In6Se5S (Cm) by rev-vdW-DF2 → energy of formation -0.50 eV per atom
VThB4 (Cmmm) by SevenNet-0 (machine-learned potential) → energy of formation -0.71 eV per atom
Cu2O (Pn-3m), under biaxial strain of +3% in the (001) plane by rigid-ion Morse (force field) → lowest optical phonon at the zone centre (negative if imaginary) -66.44 cm⁻¹
orthorhombic CrB by r2SCAN → density of states within about 0.2 eV of the Fermi level 0.614 states/eV per atom, mean Fermi velocity 3.584 10⁵ m/s
TiW2HfO8 (Cmmm), +1% uniaxial deformation along [001] by SevenNet-l3i5 (machine-learned potential) (remark: doubtful: it relaxed to a cell whose proportions differ from the given one's by over 8%) → energy relative to the unstrained cell 0.862 meV/atom, uniaxial stress, positive in tension 2.344 GPa
ordered AlP0.2As0.8 (R3m), under biaxial strain of +0.5% in the (0001) plane by PBEsol → mean electron mass 0.32 electron masses
Bi4O3S3 (C2) by PBE+D3 → volume 21.2 Å³ per atom
TaMoCo6 (P4/mmm) by PBEsol → density of states within about 0.2 eV of the Fermi level 0.937 states/eV per atom
V2TiHfO8 (Imm2) by PBE → net moment 0.17 μB per atom
Zr2GeSiTe8 (Pmmm) by MACE-MPA-0 (machine-learned potential) → energy of formation -0.27 eV per atom
MgHgCl4, sheet by PBE → ionization potential 7.55 eV
Ti4Hf4CN7 (Amm2) by PBE → density of states within about 0.4 eV of the Fermi level 0.334 states/eV per atom
Li3La (Fm-3m) by PBE → energy of formation 0.19 eV per atom
PbSi3C2Ge2 (P3m1) by PBEsol → energy of formation 0.16 eV per atom
SnHgCe (P6_3mc) by PBEsol (remark: doubtful) → density of states within about 0.2 eV of the Fermi level 2.426 states/eV per atom
CuCrSnS4 (Imma), +1.5% shear strain between [100] and [001] by PBEsol → mean distance to the nearest neighbour 2.330 Å, shortest distance from Cr to its first shell of neighbours 2.366 Å, longest distance from Cr to its first shell of neighbours 2.411 Å